Computed values

DFT-PBEsol gives hexagonal MgBaPH (P6_3mc, no. 186) (-3% (0001) biaxial strain) a static dielectric constant of 13.0.
DFT-PBEsol predicts that monoclinic ordered Cs0.5K0.5HS (Pm, no. 6) (+2% (100) biaxial strain) has a static dielectric constant of 9.6.
DFT-r2SCAN gives triclinic CdAgNaSiS2Se2 (P1, no. 1) a static dielectric constant of 8.4.
DFT-PBEsol predicts that tetragonal MgRb2H4 (I4/mmm, no. 139) (same cell size and shape as Cs2MgH4) has a static dielectric constant of 8.9.
DFT-r2SCAN predicts that orthorhombic AlYO3 (Imma, no. 74) (-3% [100] uniaxial strain, lateral dimensions fixed) has a static dielectric constant of 18.0. When unstrained AlYO3 (orthorhombic, Pnma) is measured, the static permittivity is 16 (at 1 MHz).
DFT-PBEsol predicts that orthorhombic ordered K0.5Na0.5CaFBr2 (Amm2, no. 38) has a static dielectric constant of 6.9.
DFT-r2SCAN gives cubic GaNaCs2Br6 (Fm-3m, no. 225) a static dielectric constant of 8.3.
DFT-PBEsol predicts that monoclinic ZnSr2O2Br2 (C2/m, no. 12) has a static dielectric constant of 11.7.